chalcopyrite ZnSiSb2 by r2SCAN and r2SCAN+rVV10 => largest Pockels coefficient 4.17 pm/V, largest n3r 223 pm/V, largest n3r over the permittivity along the field 14.9 pm/V
Hg2TeBr3 (P21/c) by HSE06 => electronic permittivity 5.62, refractive index 2.37, birefringence 0.344, reflectance below the gap 0.165, electronic polarisability 26.7 Å³ per formula unit
monoclinic CuNb3O8 (copper niobium oxide) (P21/c) by HSE06 => electronic permittivity 6.33, refractive index 2.52, birefringence 0.186, reflectance below the gap 0.186, electronic polarisability 21.2 Å³ per formula unit
monoclinic ordered CuInSe0.5S1.5 (C2), free carriers (electrons) by HSE06+SOC => Seebeck coefficient at 900 K (doping 1e+18 per cm³) -388 μV/K, Seebeck coefficient at 900 K (doping 1e+19 per cm³) -203 μV/K, Seebeck coefficient at 900 K (doping 1e+20 per cm³) -74 μV/K
MgPt(BO3)2 (R-3), at 300 K by r2SCAN => frequency below which heat is carried (50%) 98 cm-1, frequency below which heat is carried (90%) 220 cm-1
hexagonal lanthanum hydroxide (P63/m), valence-band holes by HSE06+SOC => Seebeck coefficient at 300 K (doping 1e+18 per cm³) 528 μV/K, Seebeck coefficient at 300 K (doping 1e+19 per cm³) 332 μV/K, Seebeck coefficient at 300 K (doping 1e+20 per cm³) 152 μV/K, Seebeck coefficient at 300 K (doping 1e+21 per cm³) 53 μV/K
monoclinic LiGaAs2O7 (C2), free carriers (electrons) by r2SCAN+SOC => Seebeck coefficient at 900 K (doping 1e+18 per cm³) -517 μV/K, Seebeck coefficient at 900 K (doping 1e+19 per cm³) -321 μV/K, Seebeck coefficient at 900 K (doping 1e+20 per cm³) -143 μV/K
Ba(PF6)2 (P1) by r2SCAN+rVV10 and r2SCAN => strongest Raman line 705 cm-1, strongest Raman line percent of area 47, strongest Raman line efficiency 25 ×10⁻⁹ per cm per sr, total Raman efficiency 52 ×10⁻⁹ per cm per sr, mean electronic permittivity 1.95
K2Se3 (Cmc21) by r2SCAN+rVV10 => mean phonon frequency (K) 112 cm-1, mean phonon frequency (Se) 118 cm-1
MgPd2PtO6 (Cmmm), holes by HSE06+SOC => Seebeck coefficient at 900 K (doping 1e+18 per cm³) 160 μV/K, Seebeck coefficient at 900 K (doping 1e+19 per cm³) 189 μV/K, Seebeck coefficient at 900 K (doping 1e+20 per cm³) 268 μV/K, Seebeck coefficient at 900 K (doping 1e+21 per cm³) 118 μV/K
beta-NaFeO2-type magnesium tin nitride, free carriers (electrons) by HSE06+SOC => Seebeck coefficient at 600 K (doping 1e+18 per cm³) -379 μV/K, Seebeck coefficient at 600 K (doping 1e+19 per cm³) -192 μV/K, Seebeck coefficient at 600 K (doping 1e+20 per cm³) -61 μV/K
tetragonal Zn2GeTe4 (I-42m) by r2SCAN+rVV10 and r2SCAN (remark: signs depend on the cell's orientation) => piezoelectric strain coefficient (d14) -1.6 pC/N, piezoelectric strain coefficient (d36) -2.3 pC/N